First-principles data

compound; system; method; remark; result
low-density amorphous structure of InGaZnO4 at 5.24 grams per cubic centimetre; "O atom (bonded to 1 In and 2 Ga; 2.88 Å from the defect) at an O vacancy holding two H (charge +2; as one H on metal and a hydroxyl; the missing O was bonded to 2 In and 1 Ga; nearest metals Ga at 1.8 Å, In at 2.3 Å, In at 2.4 Å, Ga at 3.2 Å and In at 3.4 Å)"; r²SCAN; "not checked against measurements; a learned potential made the glass; without the cell's charged background, about 0.2 eV higher per unit of positive charge; with the core hole its sign may differ"; "initial-state O 1s binding-energy shift (relative to its element's mean in the defect-free film) 0.52 eV; initial-state O 1s binding-energy shift (relative to the same atom without the defect) 0.42 eV"
gas-phase reaction SiH2(NEt2)2 → SiH2(NEt2) + NEt2; -; a collision-limit estimate on ωB97M-V//PBE0-D3(BJ); not checked against measurements; "log10 of an upper bound on the high-pressure rate constant in s⁻¹ (200 °C) -22.2; log10 of an upper bound on the high-pressure rate constant in s⁻¹ (300 °C) -14.7; log10 of an upper bound on the high-pressure rate constant in s⁻¹ (400 °C) -9.4"
rearranged form of bare monoclinic HfO2(001); recoil ejection of O from the surface, kick 25° from the outward normal at a random open azimuth to the O atom, which has 2 O-Hf bonds to the surface and is outermost, 1.06 nm² cell at 0 K, one trajectory after a recoil of 10.83 eV; r²SCAN molecular dynamics; -; "rise of the O (at 5.72 fs) 0.57 Å; rise of the O (at 11.59 fs) 1.04 Å; rise of the O (at 20.64 fs) 1.57 Å; rise of the O (at 31.98 fs) 2.07 Å; rise of the O (at 45.75 fs) 2.54 Å; rise of the O (at 64.02 fs) 3.04 Å"
gas-phase dissociative electron attachment e⁻ + CH3CO → CMe + O⁻; parent molecule: acetyl radical; r²SCAN-D4//ωB97X-D3(BJ); not checked against measurements; thermochemical threshold energy at 0 K 6.45 eV